Calculations on BaSrCoNiO5 (Pmmm) with DFT-PBE yield a net magnetic moment of 0.48 μB/atom. With DFT-PBE, we obtain for the Mn_Mo defect (site 1 of 3) in Ti3Mo3Al2C4 (P3m1) (16.7% Mn-doped) a density of states within about 0.4 eV of the Fermi level of 0.445 states/eV per atom, a spin polarisation near the Fermi level of -5.26 %, a net spin moment of the cell of 1.966 μB and a largest spin moment on one atom of 1.771 μB. Calculations on the neutral Vac_N defect in ε-Ti2N (calculated in a cell of 24 atoms) with DFT-PBEsol yield a density of states within about 0.4 eV of the Fermi level of 0.626 states/eV per atom. With HSE06@PBE, we obtain for the (11-20) surface plane of Zn2SeTe (P3m1) (thickness t = 8.3 Å) an ionization energy of 6.02 eV. With MACE-MPA-0 (machine-learned potential), we obtain for Fe2PtNi9 (Cmmm) a shear modulus (Hill average) of 92.63 GPa, a Young's modulus (Hill average) of 242.3 GPa and a Poisson's ratio (Hill average) of 0.308. With DFT (LDA), we obtain for Li4Al3GaO8 (C2) (remark: doubtful) a hole mass (harmonic mean over directions) of 2.405 m_e. With DFT-r2SCAN, we obtain for the neutral Se_In defect (next to 4 Se and 2 Te) in In2TeSe (P4/mmm) (calculated in a cell of 32 atoms) a density of states within about 0.4 eV of the Fermi level of 0.348 states/eV per atom. Calculations on the (010) surface plane of Li2TaNbO6 (Amm2) (thickness t = 10.0 Å) with DFT (LDA) (remark: doubtful: it includes the strain energy of another functional's geometry) yield a surface energy of 0.42 J/m2. With DFT-PBE, we obtain for the (010) surface plane of Zr2Ti2NbN5 (Immm) (thickness t = 4.4 Å) a work function of 2.55 eV. With DFT-PBE, we obtain for the (111) surface plane of L12 Cu3Au (thickness t = 6.6 Å) a mean distance to the nearest neighbour of 2.629 Å, a distance between the film's outermost nuclei of 4.480 Å and a shortest distance between two atoms of 2.601 Å. Calculations on the (110) surface plane of monoclinic Ga2O3 (thickness t = 6.0 Å) with DFT-PBE yield a distance between the film's outermost nuclei of 5.247 Å. Calculations on Zn substituting for Al in HfTaAlC (P-3m1) (1 in 8) with DFT-PBE yield a density of states within about 0.4 eV of the Fermi level of 0.339 states/eV per atom. With PET-MAD-S 1.6 (machine-learned potential), we obtain for SnGeSi8C10 (P1) a volume of 11.0 Å³/atom. Calculations on WS2 (P63/mmc) with DFT (LDA) yield a formation energy of -1.05 eV/atom. Measurements on it find a formation enthalpy of -62 kcal/mol (298 K). With PBE+D3(BJ), we obtain for Cd3TeSSe (Cm) a calculated band gap of 0.51 eV. Calculations on the neutral C_i defect in τ-Co23B6 (calculated in a cell of 29 atoms) with vdW-DF-cx yield a density of states within about 0.4 eV of the Fermi level of 1.122 states/eV per atom, a spin polarisation near the Fermi level of -47.72 %, a net spin moment of the cell of 24.52 μB and a largest spin moment on one atom of 1.865 μB. With DFT-r2SCAN, we obtain for the (110) surface plane of SnGe (F-43m) (8.6-Å-thick slab passivated with hydrogen) an ionization energy of 4.63 eV. Calculations on a sheet of TaIrTe4 (Pmn21) (1 layer) with PBE+D3(BJ) (remark: doubtful) yield a work function of 4.35 eV. Calculations on the (100) surface plane of Si3CGe2 (I-4m2) (thickness t = 5.4 Å) with rev-vdW-DF2 (remark: doubtful: it includes the strain energy of another functional's geometry) yield a surface energy of 1.19 J/m2. With PBE+D3(BJ), we obtain for the neutral Zn_Cd defect in CdZnO2 (P-4m2) (vs. pure elements, 32 atoms/cell) (remark: doubtful: it includes the strain energy of another functional's geometry) a formation energy of -1.30 eV. Calculations on the neutral O_i defect in In4Te3 (R-3m) (supercell size: 28 atoms, chemical potential limit: In-rich) with MACE-MPA-0 (machine-learned potential) yield a formation energy of -2.10 eV. With revPBE, we obtain for the (001) surface plane of MoPt2-type VNi2 (thickness t = 11.3 Å) a density of states within about 0.2 eV of the Fermi level of 1.215 states/eV per atom. With DFT-PBE, we obtain for InGaAl2P3As (Ima2) a volume of 22.8 Å³/atom. Calculations on the (100) surface plane of Pb2SnSe3 (I4/mmm) (thickness t = 8.6 Å) with DFT-HSE06 yield an ionization energy of 4.90 eV.